compound; space group; case; functional; remark; result
C₂Sc₅; R3̄m, rhombohedral; -; r²SCAN; the magnetic order is undecided; "maximum magnetic moment on an individual atom 0.48 μ_B; saturation magnetisation μ_0M_s 0.00 T; magnitude of the spin polarisation P at the Fermi energy 0.00 %; energy change from FM to the most stable non-FM ordering -1 meV per magnetic atom"
ordered Sn₀.₈Si₀.₂; P3̄m1, trigonal; -; r²SCAN; -; cell volume per atom 31.3 Å3/atom
AlMoO₄V; Imma, orthorhombic; -; r2SCAN+U; -; ΔHf -2.52 eV/atom
Br₂MoN; Ama2, orthorhombic; -; r2SCAN+U+rVV10; not an altermagnet, but too close in energy to one to be ranked; "transport spin polarization for the optimal current direction 0.00 %; maximum altermagnetic splitting ΔE_max 0.00 eV; mean altermagnetic spin-splitting energy ⟨ΔE⟩ 0.000 eV"
Fe4Ga2O9; C2/m; -; r2SCAN+U; -; compression modulus 169 GPa
C₈MnTi₁₅; R3m, rhombohedral; -; r²SCAN; -; "density 4.56 g/cm³; cohesive energy (E_coh) 6.29 eV/atom; DOS(EF) 0.447 per eV per atom"
Ge₃SiTe₅; P2₁/c, monoclinic; -; r2SCAN+rVV10; -; magnetic moment 0.00 Bohr magnetons per atom
Rb3Au3Bi2; R-3m; -; r2SCANh; -; cell volume per atom 34.6 Å3/atom
AlCFe₂; P6₃/mmc, hexagonal; double counting: fixed, bands: pbesol, kelvin: 600; PBEsol+DMFT at 600 K with a fixed double counting; -; share of the density of states projected onto magnetic ions at the poorer gap edge in dynamical mean-field theory (0 if there is no gap or a wide band sets it) 0.00 %
Al₂Te₅Ti; P1̄, triclinic; -; r2SCAN+rVV10; -; magnetic moment 0.00 Bohr magnetons per atom
TiCrSn4; P6222; double counting: fixed, bands: r2scan, kelvin: 600; r2SCAN+DMFT at 600 K with a fixed double counting; -; share of the density of states projected onto magnetic ions at the poorer gap edge in dynamical mean-field theory (0 if there is no gap or a wide band sets it) 0.00 %
Fe6BeGa; P4/mmm; -; GGA-PBEsol; -; "maximum magnetic moment on an individual atom 2.38 μ_B; saturation magnetisation μ_0M_s 1.59 T; magnitude of the spin polarisation P at the Fermi energy 12 %; energy change from FM to the most stable non-FM ordering 7 meV per magnetic atom"
Ga₂N₃Re; Cmc2₁, orthorhombic; -; r²SCAN; -; "density 8.82 g/cm³; decomposition energy ΔEd (compound minus competing phases) 389 meV atom⁻¹; cohesive energy (E_coh) 4.67 eV/atom"
LiReO4; F-43m; -; HSE06; -; calculated min. direct gap 6.15 eV
Co₂FeRuS₅; I4̄, tetragonal; -; r2SCAN+rVV10; -; "maximum magnetic moment on an individual atom 2.93 μ_B; magnitude of the spin polarisation P at the Fermi energy 1 %"
suredaite (PbS₃Sn); -; -; r2SCAN+rVV10; -; "shear modulus of elasticity 23 GPa; E 57 GPa"